Computed values

Formula & Space group & Functional & Net moment [μB/atom] \\
\hline
BaLaHOF$_{2}$ & R$\bar{3}$m, rhombohedral & r2SCAN+rVV10 & 0.00 \\
LaAlS$_{3}$ & Pna2$_{1}$, orthorhombic & r2SCAN+rVV10 & 0.00 \\
Mg2CdZn2S5 & P21 & r2SCAN meta-GGA & 0.00 \\
Rb$_{2}$Zn$_{3}$Sn$_{2}$S$_{8}$ & Cccm, orthorhombic & r2SCAN meta-GGA & 0.00 \\
La2SnO2Cl & P4/nmm & r2SCAN+rVV10 & 0.00 \\
Ba3SrTe4 & Pm-3m & HSE06+D3 & 0.00 \\
La3Lu3MoSb2 & P-62m & DFT (PBEsol) & 0.00 \\
AgAlI$_{3}$Br & Pnma, orthorhombic & r2SCAN+rVV10 & 0.00 \\